* InLa2 (space group P-6m2): DFT-r2SCAN (remark: metallic, and in good metals electrons carry most of the heat) bulk over shear modulus 2.14, longitudinal sound speed 3.19 km/s, transverse sound speed 1.71 km/s, mean sound speed 1.91 km/s, Debye temperature 177 K, minimum lattice thermal conductivity 0.36 W/(m K)
* V4CaO10 (space group Pmm2): r2SCAN+U bulk over shear modulus 1.71, longitudinal sound speed 5.62 km/s, transverse sound speed 3.22 km/s, mean sound speed 3.58 km/s, Debye temperature 453 K, minimum lattice thermal conductivity 1.2 W/(m K)
* PtRh9V2 (space group P4/mmm): DFT-r2SCAN (remark: metallic, and in good metals electrons carry most of the heat) bulk over shear modulus 1.81, longitudinal sound speed 6.23 km/s, transverse sound speed 3.51 km/s, mean sound speed 3.91 km/s, Debye temperature 486 K, minimum lattice thermal conductivity 1.3 W/(m K)
* Ba5GeBi2 (space group Pnma): r2SCAN+rVV10 bulk over shear modulus 1.60, longitudinal sound speed 2.82 km/s, transverse sound speed 1.65 km/s, mean sound speed 1.83 km/s, Debye temperature 157 K, minimum lattice thermal conductivity 0.28 W/(m K)